| Crystal | Case | Theory | Remark | Fermi-referenced Hf 4f binding energy of the solid minus the vacuum-referenced value for HfF4 gas [eV] |
|---|---|---|---|---|
| monoclinic HfO2(001) between TiN(111) electrodes | Hf atom (bonded to 6 O at 2.00 to 2.29 Å; 2.5 Å into the monoclinic HfO2(001) from the electrode's outer plane) in a stack | r2SCAN ΔSCF | atoms' shifts narrowly missed their lab check; one small model of the interface; the oxide's binding energies are probably too high | -8.90 |
| a-HfO2 with W(110) top and bottom electrodes | Hf atom (bonded to 4 O at 1.99 to 2.44 Å and 3 W at 2.92 to 3.69 Å; 2.7 Å into the amorphous HfO2 from the electrode's outer plane) in a stack | r2SCAN ΔSCF | atoms' shifts narrowly missed their lab check; one small model of the interface; the stack has a lower, rebuilt form; a final state screened by an electron from the metal, up to 1 eV under the poorly screened one; the oxide's binding energies are probably too high | -9.24 |